Q: What does HSE06 give for the Al-Ta pair (Al_Hf–Ta_Hf) in hafnium oxide (Pca21, #29) (remark: some electrons of Al_Hf–Ta_Hf(-3) may be the host's own)?
A: The total magnetic moment in charge state -3 is 1 μB.